Calculated properties

Within SG4, Na2KPS4 (I-42m) is found to have a mean electron effective mass of 0.71 electron masses.
Within HLE16, Ga2Al2As3Bi (#42) is found to have a mean electron effective mass of 0.04 electron masses.
Within DFT (r2SCAN), BaVBiO6 (#149) is found to have a mean electron effective mass of 0.56 electron masses.
Within r2SCAN+rVV10, Sr2AsCl (#166) is found to have a mean electron effective mass of 0.44 electron masses.
Within DFT-PBEsol, Mg3HgZn2Te6 (#156) is found to have a mean electron effective mass of 0.09 electron masses.
Within DFT-PBEsol, ordered KNa0.5Li0.5S (#115) is found to have a mean electron effective mass of 0.31 electron masses.
Au3VSSe3 (#160) was studied in r2SCAN+rVV10, where its mean electron effective mass equals 1.79 electron masses.
Within DFT (r2SCAN), PbZn3Se3Te (#25) is found to have a mean electron effective mass of 0.29 electron masses.
Within r2SCAN+rVV10, Ca4SnPbTe6 (#12) (remark: doubtful) is found to have a mean electron effective mass of 0.15 electron masses.
Na2AuPO4 (#121) was studied in r2SCAN+D3(BJ)-ATM, where its mean electron effective mass equals 0.46 electron masses.
Within DFT (r2SCAN), ordered Mg0.25Cd0.25Hg0.5Se (#6) is found to have a mean electron effective mass of 0.07 electron masses.
Within DFT-PBEsol, ScAlF6 (#148) (remark: doubtful) is found to have a mean electron effective mass of 6.01 electron masses.